DFT results

## HfTi3Si8 (C222), neutral Ti vacancy (site 2 of 2), 36-atom cell, from the pure elements
DFT (r2SCAN) results
formation energy: 4.1 eV

## Ta2CoNiSi2 (R3m), neutral Co-on-Ni antisite, 24-atom cell, from the pure elements
DFT (PBEsol) results
formation energy: -0.9 eV

## Mo1 S2 Se2 W1 (P3m1, no. 156), V_{S} (q = 0) defect (site 4 of 4), vs. pure elements, 36 atoms/cell
MACE-MPA-0+D3(BJ) (machine-learned potential) results
formation energy: 3.7 eV

## VW2NbS8 (Pmm2), neutral S vacancy (site 3 of 4), 24-atom cell, from the pure elements
PET-OMat-S (machine-learned potential) results
remark: doubtful: it includes the strain energy of another functional's geometry
formation energy: 3.1 eV

## ReRu3 (P63/mmc), neutral Re-on-Ru antisite, 24-atom cell, Re-rich
DFT (PBEsol) results
formation energy: -0.1 eV

## W2NiCuAl4 (P4/mmm), neutral Cu vacancy, 32-atom cell, from the pure elements
DFT (PBEsol) results
formation energy: 1.6 eV

## Hf3ZrNb4N8 (P-6m2), neutral Hf-on-Nb antisite (site 2 of 2), 32-atom cell, from the pure elements
MACE-MPA-0 (machine-learned potential) results
formation energy: -1.5 eV

## TiS (P-6m2), neutral Ti-on-S antisite, 36-atom cell, Ti-rich
PET-OMat-S (machine-learned potential) results
formation energy: 2.6 eV

## MgZn3O4 (P-43m), neutral Mg vacancy, 32-atom cell, from the pure elements
DFT (PBE) results
remark: doubtful
formation energy: 7.9 eV

## N2 Si1 Sr1 (P2₁/c, no. 14), V_{Sr} (q = 0) defect, vs. pure elements, 32 atoms/cell
DFT (r2SCAN) results
remark: doubtful: it includes the strain energy of another functional's geometry
formation energy: 6.1 eV

## silicon (Si) (P3̄m1, no. 164), Siᵢ (q = 0) defect, vs. pure elements, 36 atoms/cell
DFT (PBE) results
formation energy: 3.1 eV

## Ba1 Cu1 F4 (Cmc2₁, no. 36), V_{F} (q = 0) defect (site 3 of 4), vs. pure elements, 24 atoms/cell
DFT (r2SCAN) results
remark: doubtful: it includes the strain energy of another functional's geometry
formation energy: 3.1 eV